compound; symmetry; functional; result
Pd1 Ti5 Zn2; I4/mmm; DFT (r2SCAN); "average atomic basin volume of titanium from Bader analysis 13.0 Å3; average atomic basin volume of palladium from Bader analysis 25.5 Å3; average atomic basin volume of zinc from Bader analysis 18.3 Å3"
Al5 W2; P4/mbm; DFT (r2SCAN); "average atomic basin volume of tungsten from Bader analysis 27.0 Å3; average atomic basin volume of aluminum from Bader analysis 11.9 Å3"